Compound; Space group; System; Theory; Remark; Density of states N(E) averaged over approximately E_F ± 0.2 eV [states/eV per atom]
ThCo2P2; P4/nmm; (100) surface, 4.0 Å film; PBEsol; doubtful; 0.353